ZrFeAs (Pnma) | r²SCAN | maximum local magnetic moment: 2.61 Bohr magnetons | magnetization: 0.00 T | abs(P(EF)): 0.0 % | E(lowest non-FM order) − E(FM): -29 meV per magnetic atom
MnFe2S4 (Pc) | HSE06 | maximum local magnetic moment: 4.31 Bohr magnetons | magnetization: 0.00 T | E(lowest non-FM order) − E(FM): -318 meV per magnetic atom